DFT (r2SCAN) predicts that YSi/ZnSe(001) has an energy per unit interface area of -1.14 J/m2. DFT (r2SCAN) gives a crystalline NbScC2/a-Al2O3 stack, with 7 interfacial O atoms per nm² (remark: a learned potential made the glass) a vacuum work function of the separated metal slab of 4.798 eV. r2SCAN+rVV10 predicts that I4/mcm TiSb2(101) on P63/mmc BN(0001) has a closest atomic contact across the interface of 3.53 angstrom and an interface dipole potential step ΔV of 0.44 eV. r2SCAN+rVV10 gives P4mm PbTiO3(100) on Fm-3m CaS(100) a work of separation per unit area of 1.74 J/m2, a closest atomic contact across the interface of 2.43 angstrom and an interface dipole potential step ΔV of -0.28 eV. r2SCAN+rVV10 gives I-42d CuInSe2(103) on I-42d CuAlTe2(103), fit 2 (remark: not checked against measurements) an Ev(film) - Ev(substrate) of -0.17 eV and an Ec(film) - Ec(substrate) of -1.72 eV. DFT (r2SCAN) predicts that Au3Zn on 6H-SiC(000-1) has an energy per unit interface area of 1.61 J/m2. r2SCAN+rVV10 with HSE06 band edges predicts that P63/mmc V2AlC(0001) on Fm-3m BaSe(100) (remark: this method failed a lab check: a barrier's change between two metals on one substrate) has a ΦBn of 0.02 eV and a ΦBp of 2.65 eV. r2SCAN+rVV10 predicts that Pm-3m LaCd(111) deposited on P63/mmc CuS(0001) has a work of separation per unit area of 2.81 J/m2, a closest atomic contact across the interface of 2.41 angstrom and a contact potential Vc of -0.26 eV.